With DFT-HSE06, we obtain for AcGaIO6 (P312) a calculated E_g (direct) of 3.30 eV.

Calculations on Na3CeY2S6 (C2/m) with DFT-r2SCAN yield a m_e* along b of 0.82 m_e, a conduction-band effective mass along the bc-plane normal of 0.83 m_e and an electron effective mass along the c axis of 0.85 m_e.

With r2SCAN+rVV10, we obtain for Y8Ge3PSe3 (R-3m) an unscreened free-carrier plasma energy ħω_p of 2.15 eV, an energy of the lowest plasmon mode of 15.57 eV, a solar absorptance of an opaque sample of 62 %, a visible light transmittance of a 10 nm film of 43 %, a hyperbolic bandwidth of 0.00 eV and a mean imaginary part of the interband dielectric function from 800 to 2500 nm of 14.

With DFT-r2SCAN, we obtain for LiYPtGe2 (I-4m2) an Y 4d partial density of states at the Fermi level per eV per Y atom of 0.52, a Pt 5d partial density of states at the Fermi level per eV per Pt atom of 0.24, a Ge 4s partial density of states at the Fermi level per eV per Ge atom of 0.026 and a Ge 4p partial density of states at the Fermi level per eV per Ge atom of 0.27.

Calculations on CsLiHgTe2 (I-4m2) with r2SCAN+rVV10 yield a V/N of 33.1 A^3/atom.

With DFT-r2SCAN, we obtain for Ti2Au2In (P4/mbm) a principal EFG component V_zz at the Ti site of 5.84 ×10²¹ V/m², a Ti quadrupolar asymmetry parameter η_Q of 0.27, a magnitude of C_Q(Ti) of 34.9 MHz, a highest zero-field quadrupole resonance frequency of the Ti nuclei of 7.42 MHz, a principal EFG component V_zz at the In site of 4.31 ×10²¹ V/m² and an In quadrupolar asymmetry parameter η_Q of 0.00.

Calculations on SrSc2O4 (Pnma) with DFT-r2SCAN yield a m_e* along b of 0.54 m_e, an electron effective mass along the c axis of 1.1 m_e and a conduction-band effective mass along a of 1.7 m_e.

Calculations on Ti4SnSbN2 (P-6m2) with DFT-r2SCAN yield an absorption cross section per particle volume (C_abs/V) for a small sphere immersed in water, 400 to 700 nm of 17 μm²/μm³ and an absorption cross section per particle volume (C_abs/V) for a small sphere immersed in water, 700 to 1350 nm of 5.1 μm²/μm³.

With r2SCAN+U, we obtain for ZrVO4 (Cmmm) an average volume of zirconium atoms by Bader partitioning of 9.9 Å^3, an average volume of vanadium atoms by Bader partitioning of 7.2 Å^3 and an average volume of oxygen atoms by Bader partitioning of 12.7 Å^3.

Calculations on Ag15In4Sn (P4/mmm) with DFT-r2SCAN yield an absorption cross section per particle volume (C_abs/V) for a small sphere immersed in water, 400 to 700 nm of 20 μm²/μm³ and an absorption cross section per particle volume (C_abs/V) for a small sphere immersed in water, 700 to 1350 nm of 1.6 μm²/μm³.

Calculations on Sc3AuN (Imma) with DFT-r2SCAN yield a (ρλ)_max (worst transport axis) of 22.0 ×10⁻¹⁶ Ω m².

With r2SCAN+rVV10, we obtain for Cu2Sb2S5 (C2/m) a N(E_F) of 0.55 per eV per atom.

With DFT-r2SCAN, we obtain for HfZrMnRu (P4mm) a magnitude of C_Q(Zr) of 4.69 MHz, a highest zero-field quadrupole resonance frequency of the Zr nuclei of 1.41 MHz, a principal EFG component V_zz at the Mn site of 0.03 ×10²¹ V/m², a principal EFG component V_zz at the Ru site of 1.58 ×10²¹ V/m², a Ru quadrupolar asymmetry parameter η_Q of 0.00 and a magnitude of C_Q(Ru) of 17.5 MHz.

With DFT-r2SCAN, we obtain for Ta4V2C3As3 (C2/c) a principal EFG component V_zz at the V site of 0.78 ×10²¹ V/m², a V quadrupolar asymmetry parameter η_Q of 0.77, a magnitude of C_Q(V) of 0.978 MHz and a highest zero-field quadrupole resonance frequency of the V nuclei of 0.196 MHz.

Calculations on Ca3Ni4As4 (Immm) with DFT-r2SCAN yield a bulk elastic modulus of 91 GPa.

Calculations on RbInBr3 (P-3) with r2SCAN+rVV10 yield an elastic stiffness C11 of 24.8 GPa, an elastic stiffness C12 of 10.9 GPa, an elastic stiffness C13 of 9.4 GPa, an elastic stiffness C33 of 27.6 GPa, an elastic stiffness C44 of 6.7 GPa and an elastic stiffness C14 of 2.9 GPa.